Simulation summary

Ce2NdY3N6 (C2/m) by r2SCAN => atomic volume 15.6 Å^3/atom
Au6CuPt (P4/mmm) by r2SCAN => atomic volume 16.6 Å^3/atom
Al3Pt4MgSr2 (P-4m2) by r2SCAN => atomic volume 20.1 Å^3/atom
BeN6O14 (Fdd2) by r2SCAN+rVV10 => atomic volume 11.4 Å^3/atom
BiIn2Au8 (P-1) by r2SCAN => atomic volume 20.5 Å^3/atom
OsGd2NaO6 (P21/c) by r2SCAN => atomic volume 12.5 Å^3/atom
Pd6CrV2 (Fmmm) by r2SCAN => atomic volume 14.6 Å^3/atom
C22H16N2O14 (P-1) by r2SCAN+rVV10 => atomic volume 9.4 Å^3/atom
IrCoBa2 (R3m) by r2SCAN+rVV10 => atomic volume 32.9 Å^3/atom
HfTi6Sn (Amm2) by r2SCAN => atomic volume 18.5 Å^3/atom
HfCoCa2O6 (P21/c) by r2SCAN+U => atomic volume 11.3 Å^3/atom
Al2Pt4PdY (I4/mmm) by r2SCAN => atomic volume 15.8 Å^3/atom
CuRhYGe2 (I-4m2) by r2SCAN => atomic volume 17.2 Å^3/atom
NpBi2TlO8 (C2/m) by r2SCAN => atomic volume 16.0 Å^3/atom
Pt2Ca4Sr (P21/m) by r2SCAN => atomic volume 30.2 Å^3/atom
SnMgBa (P63/mmc) by r2SCAN => atomic volume 35.4 Å^3/atom
Cr2Nb4C3P3 (C2/c) by r2SCAN => atomic volume 12.9 Å^3/atom
CuGaAlO4 (P4122) by r2SCAN => atomic volume 9.8 Å^3/atom
ZnCu3Ca2P4 (P-4m2) by r2SCAN => atomic volume 16.2 Å^3/atom
Pd2MgCa2 (C2/c) by r2SCAN => atomic volume 22.8 Å^3/atom
AlAg2Te3 (Cc) by r2SCAN+rVV10 => atomic volume 30.3 Å^3/atom
SnIr2RuSc4 (R-3m) by r2SCAN => atomic volume 17.8 Å^3/atom
HgGa2SeS3 (P1) by r2SCAN => atomic volume 23.7 Å^3/atom
In3Te (P4/mmm) by r2SCAN+rVV10 => atomic volume 28.0 Å^3/atom